## Si-I, substitutional Ta impurity (Ta$_\text{Si}$), charge 0, spin 1/2, about D2d symmetry, nucleus: Si with 4 Si at 2.35 to 2.36 Å, 3.9 Å from the atom with the most spin, mean of 8 alike
HSE06 results
remark: the isotropic part lacks core polarization
isotropic ²⁹Si hyperfine coupling a: -31.7 MHz
axial ²⁹Si hyperfine coupling b (A∥ = a + 2b): -1.20 MHz